First-principles data

iridium gallium germanide IrGaGe2 (space group No. 63), (110) slab, 3.6 Å thick film
functional: r²SCAN
remark: doubtful
density of states within about 0.2 eV of the Fermi level: 0.317 states/eV per atom

Y3AsS2 (space group Immm), neutral B interstitial, 30-atom cell, from the pure elements
functional: vdW-DF3-opt2
remark: doubtful: it includes the strain energy of another functional's geometry
formation energy: 2.78 eV